Computed values

| Formula | Case | Functional | Remark | Cl-Si distance in the transition state (breaking bond) [Å] | Magnitude of the transition state's imaginary frequency (rigid slab) [cm-1] | Net Bader charge on the adsorbate in the transition state [e] | Zero-point correction to the forward barrier [eV] |
|---|---|---|---|---|---|---|---|
| the reaction SiH2Cl2* → SiH2Cl* + Cl* on Si-terminated IrSi(011) (axes b < a < c) precovered with 7.6 Si per nm² | 1.57 nm² cell | rev-vdW-DF2 | - | 2.30 | 119 | -0.26 | -0.03 |
| surface reaction SiBr3Cl* → SiBr3* + Cl* over ZrSi2(021), Si-terminated, axes c < a < b | - | rev-vdW-DF2 | DFT didn't follow the whole path | 2.06 | 60 | -0.18 | -0.02 |
| elementary step SiHCl3* → SiHCl2* + Cl* on the Cl-precovered (9.1 per nm²) Si-terminated NbSi2(10-12) surface | slab cell with a surface area of 1.53 nm² | rev-vdW-DF2 | the layer has a lower arrangement that the search missed; the surface itself rearranges; counts from the reactant's rearranged layer; the top may be too high, as its layer is in a higher form than the reactant's; the search may have missed a lower arrangement of the layer; may include a further rebuilding of the surface | 2.38 | 38 | -0.36 | -0.02 |
| elementary step cyclo[CH(SiCl3)CHCHCHCH]* → cyclo[CH(SiCl2)CHCHCHCH]* + Cl* on Si-terminated HfSi (210), axes b < c < a | - | rev-vdW-DF2 | - | 2.15 | 95 | -0.86 | -0.05 |